Calculated properties

compound; symmetry; case; theory; remark; ω_max(Γ) [cm⁻¹]
SrAgLiSi₂; I4̄m2, No. 119; -; SevenNet-l3i5 (machine-learned potential); without LO-TO splitting; 457
Zr₂Ti₂PbP; I4mm, No. 107; -; GGA-PBEsol; without LO-TO splitting; 340
Zr2Co2NiPd; C2/m; -; HSE; without LO-TO splitting; 337
Ag₃CuAl₂; P3m1, No. 156; -; PET-OMat-S (machine-learned potential); without LO-TO splitting; 299
CdHg₅S₄Te₂; P3m1, No. 156; +3% uniaxial strain along [11-20]; SOGGA; without LO-TO splitting; 273
TiNi₅; Cmmm, No. 65; -3% uniaxial strain along [001], other dimensions held; r²SCAN; without LO-TO splitting; 304
NaInZrF₆; P312, No. 149; -; r²SCAN; without LO-TO splitting; 564
FrAgF₅; C2/m, No. 12; -1% biaxial strain in the (010) plane; PET-MAD-S 1.6 (machine-learned potential); without LO-TO splitting; 616